Calculated properties

| Formula | Space group | System | Functional | Remark | Result | experimental value |
|---|---|---|---|---|---|---|
| Y5Co2Cu | Fmmm | neutral B interstitial, 32-atom cell, from the pure elements | MS-B86bl | doubtful: it includes the strain energy of another functional's geometry | formation energy 0.32 eV | - |
| Sc3Cu2Zn | P4/mmm | - | PET-OMat-S (machine-learned potential) | - | elastic constant C44 51.66 GPa; Poisson's ratio (Hill average) 0.287 | - |
| Pd5Ge (palladium germanide) | C2/m | platinum on the palladium site (PtPd) (next to 2 Ge and 9 Pd), substitution level 1/30 | PBEsol | - | substitution energy 0.14 eV | - |
| ZrNb3Al2C2 (zirconium niobium aluminum carbide) | P3m1 | (11-20) surface plane, 7.8 Å thick | HSE06 | doubtful: it includes the strain energy of another functional's geometry | surface energy 2.60 J/m² | - |
| CdHgZn2Te2Se2 | Pm | - | Stillinger-Weber (force field) | - | shear modulus (Hill average) 24.05 GPa; Young's modulus (Hill average) 63.24 GPa; highest zone-centre vibration of the computed cell 301.3 cm⁻¹; energy of mixing from CdHgZn2Te4 and CdHgZn2Se4 in the Pm structure 7.828 meV/atom; Poisson's ratio (Hill average) 0.315; longitudinal speed of sound in a polycrystal 3.742 km/s | - |
| LaRhGe (lanthanum rhodium germanide) | C2/m | (010) surface plane, 8.8 Å thick | r2SCAN+SOC | - | surface energy 1.40 J/m² | - |
| Sc5Pd4Si6 (scandium palladium silicide) | Immm | silver on the palladium site (AgPd), 12.5% Ag-doped | HSE03 | doubtful: the average over energy may be far from the value at the Fermi level itself, and can even change the other way | density of states within about 0.4 eV of the Fermi level 0.244 states/eV per atom | - |
| BaAgBi intermetallic | P4/nmm | (100) surface plane, 12.4 Å thick | r2SCAN+D3(BJ)-ATM | - | electron affinity 3.07 eV | - |
| C15 NbCo2 | - | molybdenum on the niobium site (MoNb), substitution level 1/8 | MS-B86bl | - | density of states within about 0.4 eV of the Fermi level 1.447 states/eV per atom | - |
| TaW3S2Se6 | P-6m2 | arsenic on the selenium site (AsSe) (site 1 of 3), substitution level 1/18 | r2SCAN+D3(BJ) | - | lattice constant a 3.297 Å; lattice constant c 25.78 Å; mean distance from the doped site to its 3 nearest neighbours 2.562 Å; change in volume per atom -0.075 % | - |
| MgZn6S7 | R3m | neutral Zn vacancy (site 3 of 6), 42-atom cell | HSE06 | doubtful: the moment doesn't fit the electron count, so bands are partly filled on this k-mesh | calculated widest gap near the Fermi level 2.824 eV; calculated gap between filled and empty levels 0.000 eV; net spin moment of the cell 1 μB; largest spin moment on one atom 0.382 μB | - |
| AcAuAsH | P3m1 | neutral Au interstitial, 32-atom cell, from the pure elements | r2SCAN | - | formation energy 2.34 eV | - |
| wurtzite ZnS | P6_3mc | vanadium on the zinc site, substitution level 1/24 | HSE06 | doubtful | calculated widest gap near the Fermi level 2.028 eV | undoped ZnS (2H, P63mc): band gap 3.91 eV (2 K, gap at Gamma) |
| V2Mo2C3 (vanadium molybdenum carbide) | C2/m | (001) surface plane, 5.1 Å thick | PET-MAD-S 1.6 (machine-learned potential) | - | surface energy 2.55 J/m² | - |
| Pd4Te5S3 | P3m1 | neutral palladium vacancy (VPd) (site 4 of 4), simulation box of 36 atoms | HSE06 | - | density of states within about 0.4 eV of the Fermi level 0.384 states/eV per atom | - |
| Bi3SbO2S4 | Cm | - | PBEsol | - | onset of strong absorption (10 per μm) 1.865 eV; reflectance at 589 nm 44.91 %; refractive index at 589 nm 4.803; extinction coefficient at 589 nm 1.096; refractive index at 193 nm 1.174; extinction coefficient at 193 nm 1.911 | - |